DFT results

When the (11-20) surface of RbLi2AcBi2 (P-3m1) (9.8 Å film) is calculated with HSE06 hybrid DFT, the electron affinity (EA) is 2.51 eV. We ran HSE06 hybrid DFT on a (110) film of Zr3Se (about 8 Å thick, with Sn for the outermost Zr) and found that its calculated bandgap is 0.00 eV. When ordered Ta0.5Nb0.5W (Fm-3m) is calculated with DFT (PBEsol), the density of states within about 0.2 eV of the Fermi energy is 0.662 states/eV per atom, the average vF is 7.357 10⁵ m/s, the Hill shear modulus is 80.69 GPa, the Hill-averaged Young's modulus is 219.1 GPa, the C11 is 396.7 GPa and the C12 is 185.9 GPa. We ran DFT (PBEsol) on LaScC (Pmmn) and found that its formation energy from the elements is -0.30 eV per atom. When CuAgIn2Sb2S8 (Imm2) is calculated with r2SCAN+D3(BJ), the formation energy from the elements is -0.50 eV per atom. We ran r2SCAN meta-GGA on a (0 1 0)-oriented CaZr5N6 surface (C2/m) (9.7 Å film) and found that its surface energy σ is 3.21 J/m^2. We ran r2SCAN meta-GGA on BaAl3GaO7 (P63) and found that its Debye temperature from elastic constants is 627.9 K. When K2Ag2GeSe4 (Fddd) is calculated with DFT (PBEsol), the calculated direct gap Eg,dir is 0.993 eV.